Computed values

| Compound | Space group | System | Method | Remark | Isotropic ²⁹Si hyperfine coupling a [MHz] | Axial ²⁹Si hyperfine coupling b (A∥ = a + 2b) [MHz] |
|---|---|---|---|---|---|---|
| diamond cubic Si | Fd-3m | Au on Si's site next to interstitial Mn, charge 0, spin 2, about Cs symmetry, nucleus: Si with 4 Si at 2.33 to 2.36 Å, 4.83 Å from the atom with the most spin, mean of 2 alike | r2SCAN on HSE06 geometries | sensitive to the k-mesh; the isotropic part lacks core polarization | -9.32 | -0.84 |
| 4H-silicon carbide | - | Ir substitutional on Si (Ir_Si), 4H polytype, charge 0, spin 1/2, on the hexagonal site of Si, about Cs symmetry, nucleus: Si with 4 C at 1.88 to 1.89 Å, 3.11 Å from the atom with the most spin | PBEsol on HSE06 geometries | the isotropic part lacks core polarization | -25.9 | -1.34 |
| zincblende Si0.5Ge0.5 | - | P–P defect pair (P_Ge–P_Si), an ordered alloy, charge +1, spin 1/2, about C3v symmetry, nucleus: Si with 4 Ge at 2.39 to 2.40 Å, 3.87 Å from the atom with the most spin, mean of 3 alike | DD-PBE0 on HSE06 geometries | rough, as it's sensitive to the k-mesh; the isotropic part lacks core polarization | -20.8 | -1.60 |
| α-quartz SiO2 | P3221 | C on Si's site next to interstitial Li, charge 0, spin 1/2, about C1 symmetry, nucleus: Si with 4 O at 1.61 to 1.62 Å, 2.92 Å from the atom with the most spin | HSE | the isotropic part lacks core polarization | -12.3 | -2.21 |
| sinoite (disilicon dinitride oxide) | - | vanadium substitutional on Si, charge 0, spin 1/2, about C1 symmetry, nucleus: Si with 1 O at 1.62 Å and 3 N at 1.71 to 1.73 Å, 2.97 Å from the atom with the most spin | r2SCAN on HSE06 geometries | the isotropic part lacks core polarization | -19.4 | -1.32 |
| β-silicon nitride | - | Ge–Hf defect pair (Ge_Si–Hf_Si), charge -1, spin 1/2, about C1 symmetry, nucleus: Si with 4 N at 1.68 to 1.78 Å, 2.89 Å from the atom with the most spin, the lower in isotropic coupling's size of 2 such | r2SCAN on HSE06 geometries | this charge is never the stable one; the isotropic part lacks core polarization | 0.06 | -6.67 |